the gas-phase ion-pair formation e⁻ + Ge2H6 → GeH2(GeH3)⁺ + H⁻ + e⁻
functional: B2GP-PLYP-D3(BJ)//ωB97X-D3(BJ)
remark: not checked against measurements
thermochemical threshold energy at 0 K: 10.28 eV

sapphire (Al₂O₃), iridium dopant on an aluminum site, charge 0, atom: Al with 6 O at 1.84 to 2.02 Å, 2.6 Å from the defect
functional: HSE06 ΔSCF on r2SCAN geometries
remark: such values missed their lab check, which had only other elements
core-level Al 2p binding-energy shift (relative to the perfect crystal): 0.28 eV

(1̄11) face of bare monoclinic ZrO₂, ordered monolayer of the sulfonic acid C8H18O3S (R-SO3H → RSO3* + H*, R = octyl, H* on a surface anion), 4.51 × 10¹⁴ molecules/cm², 2 per cell
functional: rev-vdW-DF2
remark: this kind of calculation missed its lab check
monolayer thickness (from the uncoated surface's top atom to the molecules', not counting H): 10.6 Å

interfacial F at coincident Mo(110)/3C-SiC(111) (Si-terminated), optimal segregation site, A = 0.84 nm² per solute, coincidence lattice of 6:5 surface meshes, azimuthal rotation 19.5°, SiC strained by 2.3% and 0.2%
functional: r2SCAN
remark: an idealized interface, with no sites tried inside the SiC
shortest F-Si distance from the solute: 1.68 Å
Bader charge of the F solute: -0.94 e
Voronoi volume of the F solute: 14.4 Å³

a-InZnO (In:Zn = 1:1), O atom (bonded to 4 Zn at 1.91 to 2.10 Å), defect-free, melt-quenched sample 2
functional: r2SCAN with semicore states
remark: such values missed their lab check; a learned potential made the glass; the sign means little, as η is near 1
quadrupole coupling C_Q of ¹⁷O: 1.87 MHz

amorphous mixed oxide of indium, gallium and zinc in the atomic proportions 1:3:2, O atom (neighbours Ga at 1.79 Å (which has 4 O), Zn at 1.93 Å (5 O), Zn at 1.94 Å (4 O)), quenched sample no. 2, free of defects, convolved with a 1 eV broadening function, energies calibrated on the observed peak of ZnO
functional: r2SCAN with half a core hole
remark: not checked against measurements; a learned potential made the glass
peak cross-section of the O K-edge absorption (1st of 2 peaks): 1.01 Mb
peak cross-section of the O K-edge absorption (2nd of 2 peaks): 1.19 Mb

gas-phase reaction Zr(iBu)(OMe)3 → Zr(OMe)3 + iBu
functional: r2SCAN-D4//PBE0-D3(BJ)
remark: not checked against measurements
bond dissociation enthalpy at 298 K: 257.6 kJ/mol

(2×1)-reconstructed Si(100) with each dimer capped by one NH₂ and one H (NH₂ groups all on the same side of the row), (dimethylamino)trimethylsilane adsorbed, A = 1.18 nm² per cell
functional: transition-state theory on HSE06-D3(BJ)//r2SCAN+rVV10
remark: not checked against measurements
log10 of the rate constant of molecular desorption in s⁻¹ (150 °C): 11.3
log10 of the rate constant of molecular desorption in s⁻¹ (250 °C): 12.4